Calculated properties

According to r2SCAN+rVV10, AgAlGeSe4 (I-4) has an enthalpy of formation of -0.54 eV per atom.
At the r2SCAN+U level, In2CrF6 (P-1) shows a high-frequency edge of the phonon DOS of 588 cm⁻¹, an ω_LO,max at Γ of 588 cm⁻¹, a centroid of the phonon DOS of 239 cm⁻¹, a Debye temperature θ_D from the average phonon frequency of 459 K, a width of the largest phonon bandgap of 30 cm⁻¹ and a zero-point vibrational energy of 44.5 meV/atom.
At the r2SCAN + SOC level, 1T-Se2Sn (remark: The undoped crystal's own electrons and holes change the coefficient by 10 μV/K or more up to 10¹⁸ per cm³ at 600 K and up to 10¹⁹ at 900 K, and the second set's often at heavier doping and lower temperature too. Those values, of which some even have their sign reversed, hang on the gap, and on giving electrons and holes the same relaxation time. r2SCAN usually makes a gap too narrow. HSE06 gives these bands a gap of 1.21 eV) shows an undoped Seebeck coefficient α at 600 K (scattering rate ∝ DOS) of -684 μV/K and an undoped Seebeck coefficient α at 900 K (scattering rate ∝ DOS) of -491 μV/K.
According to r2SCAN+rVV10 and r2SCAN, ZnBeTe2 (Pmn21) has a largest longitudinal piezoelectric stress constant of 0.18 C/m2, a maximum longitudinal piezoelectric coefficient d_33* of 1.8 pC/N, a maximum shear piezoelectric coefficient d of 2.1 pC/N, a hydrostatic d coefficient magnitude of 0.5 pC/N, a longitudinal piezoelectric g constant maximised over direction of 21.3 mV m/N and a maximum k_t² of 0.3 %.
According to r2SCAN+U and PBEsol+U, Magnéli phase O5V3 (P2/c) has an ε_s of 20.6.
According to DFT-r2SCAN, AuCuF5 (P-1) (at 300 K) has a size of cubic forces relative to harmonic forces in per cent for classical thermal motion of 21, a percent of heat-carrying phonon scattering due to four-phonon processes of 17 and a 100 × κ_C/(κ_P + κ_C) of 22.
At the DFT-r2SCAN level, glaserite-type K3O8ScV2 shows an α_e of 4.64, a conduction-band polaron binding energy of 260 meV, an e⁻ polaron eff. mass of 5.6 m_0, a Frohlich coupling strength for holes of 6.67 and an average LO phonon energy of 52 meV.
According to DFT-r2SCAN, Al5O12Sc3 (Ia-3d) (at 600 K) has a median free path ℓ of the phonons that carry heat of 17 nm, a median v_g of heat-carrying phonons of 4.9 km/s and a median lifetime of heat-carrying phonons of 3.1 ps.